Computed values

ScTi3Sb4 in P63/mmc by r2SCAN+rVV10 (remark: the magnetic order is undecided) -> largest site-resolved magnetic moment 0.26 Bohr magnetons, J_s 0.00 T, absolute DOS spin polarization at E_F 0.00 %, E(lowest non-FM order) − E(FM) -2 meV per magnetic atom